First-principles data

PdCoO$_{2}$ deposited on CdSe (0001)
functional: DFT (r2SCAN)
interfacial energy γ: -1.26 J/m2

HfC deposited on ZnSe (001)
functional: DFT (r2SCAN)
interfacial energy γ: -0.236 J/m2

CoSi$_{2}$ deposited on InAs (001)
functional: DFT (r2SCAN)
interfacial energy γ: 1.87 J/m2

Pd deposited on GaP (001)
functional: DFT (r2SCAN)
interfacial energy γ: -1.49 J/m2